Calculated properties

* formation of [Co(C10H12N2O8)]⁻ and 6 H2O from aqueous [Co(H2O)6]³⁺ and C10H12N2O8⁴⁻, ligand, in any protonation state: ethylenediaminetetraacetate: ωB97M-V/SMD//B3LYP-D4 with 12 explicit outer waters (remark: this method missed its lab check; the method's mean absolute error on like measurements is 2.5 log units) log10 K_assoc at T = 25 °C 53.4, standard free energy of reaction (ΔG°_r, 25 °C) -304.8 kJ mol⁻¹
* a shorted capacitor of polar (Pca21) Hf0.5Zr0.5O2 (001) between O-ended RuO2(100) electrodes, 8 cation planes thick, ordered alloy, rutile RuO2 strained to fit the film, abrupt single-domain model, polarization counted from cubic fluorite, with 1/2 O removed and 1/2 F added for each outermost cation at its top interface, polarized away from the top interface, at the interface that the polarization points toward: r²SCAN+rVV10 (remark: not checked against measurements; the film reconstructed here) number of contacts from film O to electrode Ru, normalized by interface area 7.6 per nm², minimum O(film)–Ru(electrode) interatomic distance d_min 1.86 Å, average O(film)–Ru(electrode) contact distance 2.01 Å, number of contacts from film Zr to electrode O, normalized by interface area 6.3 per nm², minimum Zr(film)–O(electrode) interatomic distance d_min 2.03 Å, average Zr(film)–O(electrode) contact distance 2.18 Å
* atomically adsorbed tungsten on the Si termination of tetragonal WSi2(112) after preadsorption of 12.1 Si atoms per nm², lateral cell area: 1.24 nm²: rev-vdW-DF2 (remark: this method missed its lab check on clean surfaces; the surface itself rearranges; the layer rearranges into a higher form than its reference, and a lower one may exist) formation energy relative to W(s) 0.10 eV, change in adsorption energy relative to the clean surface (positive = weaker binding) -1.35 eV
* HfO2/SiO2/Si(001), O atom (bonded to 2 Si at 1.65 to 1.66 Å with an angle of 142°; 5.8 Å from the defect's centre; 0.1 Å into the Si from the Si/SiO2 interface at the channel's upper face) at interstitial H (charge 0; spin moment 1 μB; 1.4 Å into the amorphous SiO2 from the Si/SiO2 interface at the channel's upper face) in a stack: HSE06 ΔSCF (remark: atoms' shifts narrowly missed their lab check; one small model of the interface; the mean of any spin-split line) O 1s binding energy shift with respect to the same atom without the defect 0.01 eV
* amorphous In-Ga-Zn oxide (In:Ga:Zn = 2:1:1), Zn atom (bonded to 5 O; 2.85 Å from the defect) at interstitial H (charge -1; as H on metal; nearest metals In at 1.8 Å, In at 2.7 Å, Zn at 2.8 Å, Zn at 2.9 Å and Zn at 3.5 Å): r²SCAN (remark: not checked against measurements; a learned potential made the glass; usually not the lowest form at this charge; without the cell's charged background, about 0.2 eV higher per unit of positive charge; with the core hole its sign may differ) Zn 1s binding energy shift in the initial-state approximation, relative to the Zn mean in the pristine film -0.04 eV, defect-induced initial-state shift in the Zn 1s binding energy of the same atom 0.00 eV
* melt-quenched amorphous InGaZnO4 (quench rate 270 K/ps), In atom (neighbours O at 2.10, 2.12, 2.15, 2.17 and 2.25 Å; H at 2.30 Å; nearest metal Zn at 3.07 Å; 2.28 Å from the defect) at an O vacancy holding one H (charge 0; as H on metal; the missing O was bonded to 2 In, 1 Ga and 1 Zn; nearest metals Ga at 1.8 Å, Zn at 2.0 Å, In at 2.3 Å, In at 3.6 Å and In at 3.7 Å): r²SCAN (remark: a learned potential made the glass; this form is never the stable one in HSE06) atomic s spin population ρs in the PAW sphere 0.003 electrons, p-projected spin density integrated over the atomic PAW sphere 0.001 electrons, l = 2 spin population in the atom's PAW augmentation sphere 0.000 electrons
* GaAl3P4 in P-43m, cubic, point defect Ru(Al), ordered alloy: r²SCAN (remark: this charge state isn't settled) nearest-neighbour distance dNN of Ru (neighbour: P), charge -1 2.32 Å, displacement of Ru from the lattice site in charge state -1 0.00 Å
* amorphous In-Zn oxide (In:Zn = 1:2), O atom (neighbours Zn at 1.96 Å (which has 4 O), Zn at 2.01 Å (4 O), Zn at 2.02 Å (4 O), In at 2.13 Å (5 O)), defect-free, quenched sample 6: LAK ΔSCF on r²SCAN geometries (remark: not checked against measurements; a learned potential made the glass) O 1s binding energy relative to the average for oxygen in the defect-free film 0.33 eV
* Co substituting for Ti at the coincidence interface of C54 TiSi2(001) with Ti-terminated TiN(111), 1.38 nm² per solute atom, 7:19 coincidence of surface unit cells, 4.2° in-plane rotation, strain in TiN of -3.1% and -3.6%, a-axis shortest and c-axis longest: RPBE (remark: not checked against measurements; an idealized interface, with no sites tried inside the TiN; the host has moments that may be an artifact; the interface was relaxed in a higher electronic state) segregation energy at the most stable site, relative to a substitutional site in bulk TiSi2 (negative = favorable segregation) -1.61 eV
* the reaction Al(dmap)I2* → Al(dmap)I* + I* on Al/Cu-terminated η2-CuAl(001) (axes b < c < a), dmap: 1-dimethylamino-2-propoxide: harmonic transition-state theory on RPBE//rev-vdW-DF2 log10 of the forward rate coefficient in s⁻¹ at 200 °C 9.0, log10 of the forward rate coefficient in s⁻¹ at 300 °C 9.6, log10 of the forward rate coefficient in s⁻¹ at 400 °C 10.1, log10 of the reverse rate coefficient in s⁻¹ per surface site at 300 °C, for unit coverages of the reacting species 5.7, log10 of the reactive sticking coefficient at 300 °C -3.7
* gas-phase dissociation AlMe(NMe2)2 → Al(NMe2)2 + CH3: CCSD(T)//ωB97X-D3(BJ) (remark: not checked against measurements) bond dissociation energy (BDE) at 0 K 3.60 eV
* rock salt Al0.67Sc0.33N with As on 4.17% of the anion sites, cell and ions relaxed to zero stress, single Al32Sc16N46As2 SQS cell: r²SCAN+rVV10 (remark: this method missed its lab check) energy referenced to the wurtzite polymorph 199.8 meV per formula unit
* t-Hf0.5Zr0.5O2 (101) slab in vacuum (P42/nmc, 6 cation layers), Miller indices referred to a 3.6 × 3.6 × 5.2 Å cell, Hf and Zr alternating plane by plane, unpassivated, 1 Zn on Hf sites and 1 O vacancy per 45 Å² surface cell, dopants in the central layers: LDA on r²SCAN+rVV10 geometries (remark: not checked against measurements; the doped film is only metastable; includes a rearrangement of a face) solution energy for uptake of wurtzite ZnO and release of monoclinic HfO2 1.663 eV per Zn, absolute change on doping in the vacuum-level difference between the two faces 0.21 eV
* Ta2C (tantalum hemicarbide) in P-3m1, trigonal, Ga solute, chemical potentials bounded by the elemental phases or spontaneous vacancy formation, competing compounds not considered: optB86b-vdW on r²SCAN geometries (remark: the same calculation in r2SCAN missed its lab check) activation energy for Ta-vacancy-mediated diffusion at equilibrium under Ta-rich conditions, referenced to the most stable site 8.22 eV, C-rich equilibrium activation enthalpy of diffusion via V_Ta, with its most stable site as the zero of energy 7.22 eV
* OH-terminated α-cristobalite SiO2(101) with 4.9 single Si-OH groups per nm², loss peak (mostly the C-H stretch of CH2 bonded to C and N) in the infrared difference spectrum (after less before, reacting groups only, field normal to the surface, 20 cm-1 line width) of the step O-Hf(NEtMe)(OH)2* + H2O → O-Hf(OH)3* + HNEtMe (earlier: Hf(NEtMe)4 binds at O-H and loses NEtMe as HNEtMe, then H2O replaces the grafted group's NEtMe with OH, releasing HNEtMe (twice)), A_cell = 1.6 nm²: r²SCAN+rVV10 (remark: such values missed their lab check in r2SCAN+rVV10; the product may have lower forms) harmonic vibrational wavenumber ν̃ 2953 cm^-1
* rutile titania in P4_2/mnm, tetragonal, point defect Os(Ti), total spin moment of 2 μB in the +2 charge state and 3 μB in the +1 charge state: DD-r²SCAN (remark: depends on the cell's size) transition level ε(+/2+) measured from the VBM 1.28 eV, transition level ε(+/2+) measured down from the CBM 2.19 eV